Simulation summary

| Crystal | Space group | System | Functional | Remark | Static εr | experiment |
|---|---|---|---|---|---|---|
| Ba4SeS2Te | Pmmm | +1% uniaxial strain along [001] | r²SCAN | - | 16.5 | - |
| SrBaRbO6I | #146 | - | GGA-PBEsol | - | 9.9 | - |
| ZnRbP | #194 | - | GGA-PBEsol | doubtful | 12.2 | - |
| calcium magnesium oxide | #59 | - | r2SCAN+D3(BJ)-ATM | - | 23.2 | - |
| wurtzite-derived Mg2PN3 | - | -1% uniaxial strain along [001] | r2SCAN+D3(BJ) | - | 9.2 | - |
| SrGe4O9 | #5 | on the lattice of CaGe4O9 | r²SCAN | - | 11.2 | - |
| gittinsite (ZrCaSi2O7) | - | - | GGA-PBEsol | - | 11.7 | - |
| sodium yttrium sulfide | #141 | - | GGA-PBEsol | - | 16.2 | - |
| TaLiNaCsS4 | #82 | at 4 GPa | GGA-PBEsol | - | 7.9 | - |
| silver lanthanum molybdate | #82 | +1.5% biaxial strain in the (001) plane | GGA-PBEsol | - | 14.8 | - |
| BaSr4S5 | #139 | - | GGA-PBEsol | - | 12.6 | - |
| aluminum monoxide | #44 | - | r²SCAN | - | 6.5 | - |
| Zn5S4Se | #82 | - | GGA-PBEsol | - | 9.3 | - |
| MgNaAsO4 | #82 | at 10 GPa | GGA-PBEsol | - | 5.2 | - |
| columbite-type tin dioxide | - | +2.4% biaxial strain in the (001) plane | GGA-PBEsol | doubtful | 13.8 | unstrained SnO2 (cassiterite, P42/mnm): static permittivity = 13 (natural mineral, dielectric-liquid separation method) |
| TiCaBaSe4 | #125 | - | GGA-PBEsol | - | 8.0 | - |
| MgCdS2 | Pm | - | GGA-PBEsol | - | 7.3 | - |
| Y4Si3GeO14 | #6 | - | GGA-PBEsol | - | 10.1 | - |
| Cs2PbF6 | P-3m1 | at 4.5 GPa | GGA-PBEsol | - | 6.3 | - |
| aluminum vanadate | #13 | - | GGA-PBEsol | - | 33.3 | - |
| TlCdBiCl6 | P312 | - | GGA-PBEsol | - | 11.8 | - |
| AgRbCsSb | #11 | - | r²SCAN | - | 10.6 | - |
| GaPtTiLi | #216 | - | GGA-PBEsol | - | 28.3 | - |
| TiHf3O8 | #12 | -1.6% biaxial strain in the (001) plane | GGA-PBEsol | - | 60.6 | - |
| Rb2HOBr | #11 | +1% uniaxial strain along [001], other dimensions held | r²SCAN | - | 5.9 | - |
| GaCsH4 | #216 | - | GGA-PBEsol | - | 5.5 | - |
| AgYSe2 | #164 | - | r²SCAN | - | 21.9 | - |
| W2HgZn3O8 | #1 | +2.4% uniaxial strain along [001], other dimensions held | r²SCAN | - | 18.7 | - |
| Cu2Lu2Sr2Se3S3 | #8 | -1.5% uniaxial strain along [010] | GGA-PBEsol | doubtful | 15.6 | - |
| BaNaSF | #129 | - | r2SCAN+D4 | - | 10.5 | - |
| YLu3C2F4 | Cm | - | GGA-PBEsol | doubtful | 25.0 | - |
| Al5P2As3 | #119 | - | GGA-PBEsol | - | 11.1 | - |